## Zr3ScN5 (space group P-1)
r²SCAN results
energy above competing phases: 16 meV/atom
cohesive energy: 6.88 eV/atom

## lithiated spinel MnLiO2
r2SCAN+U results
energy above competing phases: 17 meV/atom